Computed values

Q: What does r2SCAN0 give for a Cl-on-Ge substitution in pyrite-type GeN2 (1/8 substitution) (remark: doubtful: the moment doesn't fit the electron count, so bands are partly filled on this k-mesh)?
A: The calculated width of the largest electronic gap close to E_F is 1.184 eV, the calculated HOMO-LUMO gap is 0.000 eV, the total spin moment m_s of the cell is 0.750 Bohr magnetons and the maximum spin magnetic moment on a single atom is 0.306 Bohr magnetons.

Task: estimate the HSEsol result for orthorhombic Zr3Fe (100) (space group Cmcm) (6.5 Å slab) (remark: doubtful: the cells may be in different spin or electronic states, so their differences needn't come from the stated change).
Answer: near-Fermi-level density of states (DOS, window half-width ≈ 0.2 eV) 0.618 states/eV per atom

Task: estimate the HSE06 result for tetragonal Y4AsTe3 (100) (space group I4/mmm) (12.0 Å slab).
Answer: calculated band gap 0.00 eV

Task: estimate the HSE06 result for a neutral missing Fe atom in a sheet of FePd2O6 (36-site supercell).
Answer: near-Fermi-level density of states (DOS, window half-width ≈ 0.4 eV) 0.071 states/eV per atom, spin polarisation in the vicinity of the Fermi level 32.68 %, total spin moment m_s of the cell 10 Bohr magnetons and maximum spin magnetic moment on a single atom 2.993 Bohr magnetons

Task: estimate the LDA result for rhombohedral Al2PSb (11-20) (space group R3m) (8.2 Å slab) (remark: doubtful: it includes the strain energy of another functional's geometry).
Answer: surface energy 0.70 J m⁻²

Q: What does PBEsol give for hexagonal PtPd5 (space group P-6m2)?
A: The C33 is 316.4 GPa, the C44 is 32.17 GPa, the Poisson's ratio (Voigt–Reuss–Hill average) is 0.394, the isotropic aggregate V_P is 4.534 km/s, the polycrystalline transverse sound velocity is 1.895 km/s and the Debye characteristic temperature from elastic data is 260.5 K.

Task: estimate the r2SCAN result for tetragonal Mn3Fe3Pt2Ni2 (space group P4mm).
Answer: near-Fermi-level density of states (DOS, window half-width ≈ 0.4 eV) 0.607 states/eV per atom, spin polarisation in the vicinity of the Fermi level -22.15 % and maximum spin magnetic moment on a single atom 3.827 Bohr magnetons

Task: estimate the HSE06 result for the (111) surface of Ra2Sn (space group Fm-3m) (14.7 Å film).
Answer: calculated smallest valence-to-conduction band gap at the same k-point 0.740 eV